Simulation summary

BaAl2Ti2O8 (space group P-3)
functional: r2SCAN
square root of the c-axis mean-square displacement (MSD) of O at 298 K: 0.110 Å
rms vibrational amplitude of oxygen in a direction perpendicular to c at 298 K: 0.116 Å

MgZnSeS (space group R3m)
functional: r2SCAN
square root of the c-axis mean-square displacement (MSD) of S at 298 K: 0.103 Å
rms vibrational amplitude of sulfur in a direction perpendicular to c at 298 K: 0.105 Å

InAl3(BO3)4 (space group R32)
functional: r2SCAN
square root of the c-axis mean-square displacement (MSD) of O at 298 K: 0.076 Å
rms vibrational amplitude of oxygen in a direction perpendicular to c at 298 K: 0.064 Å

Cs3(B12H12)Cl (space group R-3m)
functional: r2SCAN
square root of the c-axis mean-square displacement (MSD) of Cs at 298 K: 0.175 Å
rms vibrational amplitude of cesium in a direction perpendicular to c at 298 K: 0.163 Å
square root of the c-axis mean-square displacement (MSD) of B at 298 K: 0.138 Å
rms vibrational amplitude of boron in a direction perpendicular to c at 298 K: 0.131 Å
square root of the c-axis mean-square displacement (MSD) of H at 298 K: 0.198 Å
rms vibrational amplitude of hydrogen in a direction perpendicular to c at 298 K: 0.188 Å